r²SCAN gives monoclinic SrCaLaTaO6(112) [P2_1] a surface energy σ of 1.26 J m-2.

GGA-PBEsol gives rhombohedral Ni3Al2Sb2(0001) [R-3m] (spin-restricted) a surface energy σ of 0.16 J m-2.

r²SCAN gives monoclinic GeSiS3(110) [P2_1/c] a surface energy σ of 0.05 J m-2.

r²SCAN predicts that the (311) surface of YNi4Sn [F-43m] (no spin) has a surface energy σ of 1.61 J m-2.

r²SCAN gives cubic Nd2Ge2O7(110) [Fd-3m] (remark: may be polar) a surface energy σ of 1.29 J m-2.

r²SCAN+rVV10 predicts that orthorhombic CaY3ZnInSe8(120) [Pmn2_1] has a surface energy σ of 0.68 J m-2.

r²SCAN gives orthorhombic Ca2Sb2O7(100) [Imma] a surface energy σ of 1.47 J m-2.

r²SCAN predicts that trigonal Nb2RePtB5(0001) [P-3m1] has a surface energy σ of 1.66 J m-2.

r²SCAN predicts that hexagonal Y2ZrN3(10-12) [P6_3/mmc] has a surface energy σ of 1.80 J m-2.

r²SCAN+rVV10 predicts that tetragonal NbIr2(001) [P4/mcc] has a surface energy σ of 2.20 J m-2.

r²SCAN gives the (10-14) surface of Zr2W3Os [R-3m] a surface energy σ of 3.08 J m-2.

r²SCAN gives the (110) surface of Ti3TaSi4 [Pm] a surface energy σ of 1.81 J m-2.

r²SCAN gives the (21-30) surface of Mn2Ni3Ga [P63/mmc] a surface energy σ of 2.02 J m-2.

r²SCAN gives stage-1 CsC8(0001) a surface energy σ of 0.23 J m-2.

r²SCAN predicts that tetragonal PrB2C2(101) [P4/mbm] has a surface energy σ of 1.76 J m-2.

r²SCAN predicts that cubic LaIn3(211) [Pm-3m] has a surface energy σ of 0.67 J m-2.

r²SCAN gives the (310) surface of Y5Ni10Al2 [Cm] (no spin) a surface energy σ of 1.58 J m-2.

r²SCAN predicts that cubic ZrPtGe(110) [F-43m] has a surface energy σ of 2.08 J m-2.

r²SCAN+rVV10 predicts that half-Heusler ZrNiGe(331) (spin-restricted) (remark: may be polar) has a surface energy σ of 2.54 J m-2.

r²SCAN gives orthorhombic Re5PtB(021) [Cmcm] a surface energy σ of 3.02 J m-2.

r²SCAN+rVV10 gives the (102) surface of ZnIn2SnN4 [I-4] a surface energy σ of 1.82 J m-2.

r²SCAN gives orthorhombic NaSr5Mn6O18(110) [Cmc2_1] a surface energy σ of 0.92 J m-2.

r²SCAN predicts that cubic Sr2HfSiO6(210) [Fm-3m] has a surface energy σ of 1.41 J m-2.

r²SCAN+rVV10 gives monoclinic Ag2CdSnSe4(101) [Pm] a surface energy σ of 0.37 J m-2.

r²SCAN+D4 gives the (111) surface of Sc2TaS6 [C2/m] a surface energy σ of 0.26 J m-2.

r²SCAN gives hexagonal BaPd5(21-30) [P6/mmm] a surface energy σ of 1.28 J m-2.

r²SCAN+rVV10 gives tetragonal Sr8PtBi5(100) [I-4] (remark: perhaps lowered by a distortion) a surface energy σ of 0.61 J m-2.

r²SCAN predicts that tetragonal FeCoB(111) [P4/mbm] has a surface energy σ of 2.81 J m-2.

r²SCAN gives monoclinic Sr2CaMg4Be2N6(131) [Cm] (remark: may be polar) a surface energy σ of 0.88 J m-2.

r²SCAN predicts that tetragonal RhIr3P2(101) [I4_1md] has a surface energy σ of 1.94 J m-2.

r²SCAN+rVV10 predicts that triclinic BeZr4Ta2Br12(100) [P-1] has a surface energy σ of 0.19 J m-2.

r²SCAN gives orthorhombic MgSiN2(120) a surface energy σ of 2.30 J m-2.